Simulation summary

Q: What does LDA give for rhombohedral Cu5 W1 [R-3c, no. 167]?
A: The density of states within about 0.4 eV of the Fermi energy is 0.668 states/eV per atom.

Q: What does LDA give for orthorhombic O4 Ta1 Ti1 [Pmn2_1, no. 31]?
A: The density of states within about 0.4 eV of the Fermi energy is 0.513 states/eV per atom, the spin polarization ratio near the Fermi energy is 12.90 % and the maximum atom-resolved spin moment is 0.147 μ_B.